Calculated properties

* Co2NiAl3 in P3m1, neutral Co-on-Ni antisite, 54-atom cell: r2SCAN meta-GGA (remark: doubtful: the cells may differ in a second way, such as a distortion that only some of them made, so their differences needn't come from the stated change) total magnetization of the cell 27.79 μB, largest on-site spin moment 1.863 μB
* Li2B4O7 in I41cd, F substituting for O (site 3 of 4), 1 in 28: DFT-LDA total magnetization of the cell 1 μB, largest on-site spin moment 0.501 μB